| Compound | Case | Functional | Remark | Result |
|---|---|---|---|---|
| missing oxygen atom with 2 added hydrogen atoms near the interface of o-Hf0.5Zr0.5O2(100) on a-SiO2 | d = 5.9 Å from interface 1, in the o-Hf0.5Zr0.5O2 region | HISS | one site in one model; a metastable level in HSE06; the same calculation in HSE06 missed its lab check | position of the +2/+1 level above the valence-band top of orthorhombic Hf0.5Zr0.5O2 5.44 eV; position of the +1/0 level above the valence-band top of orthorhombic Hf0.5Zr0.5O2 2.64 eV |
| interstitial hydrogen close to the interface of o-Hf0.5Zr0.5O2(100) with amorphous Al2O3 | 3.6 Å from interface 1 in a-Al2O3, bonded to 1 O for q = +1 and to 2 Al for q = -1 | r²SCAN | one site in one model; includes a wider rearrangement of the stack; the same calculation in HSE06 missed its lab check | position of the +1/-1 level above the valence-band top of orthorhombic Hf0.5Zr0.5O2 3.20 eV |